Calculated properties

Q: What does HSE06 give for CsGaF4 in I41/amd?
A: The enthalpy of formation is -2.9 eV/atom.

Task: estimate the r2SCAN+D4 result for S6O in P21.
Answer: enthalpy of formation -0.1 eV/atom

Q: What does r2SCAN+D3 give for SiH5F3 in P1?
A: The enthalpy of formation is -1.2 eV/atom.

Task: estimate the PBE result for WFeB in Pnma.
Answer: enthalpy of formation -0.4 eV/atom

Q: What does PBE give for CsYSe2 in P6_3/mmc?
A: The enthalpy of formation is -1.7 eV/atom.

Task: estimate the r2SCAN result for FePd6C in R-3.
Answer: enthalpy of formation 0.0 eV/atom

Q: What does r2SCAN give for Sc4Ru7Ge2As4 in Fmm2?
A: The enthalpy of formation is -0.8 eV/atom.

Task: estimate the r2SCAN result for MgAu2RhO4 in P2/m.
Answer: enthalpy of formation -1.2 eV/atom

Q: What does r2SCAN+rVV10 give for PbBi2F8 in C2/m?
A: The enthalpy of formation is -2.6 eV/atom.

Task: estimate the HSE06 result for CsYMo2O8 in P-3m1.
Answer: enthalpy of formation -2.5 eV/atom

Task: estimate the r2SCAN result for Gd3Co7B2 in R-3m.
Answer: enthalpy of formation -0.2 eV/atom

Task: estimate the r2SCAN result for LiAlSiI6Br2 in P2_13.
Answer: enthalpy of formation -0.8 eV/atom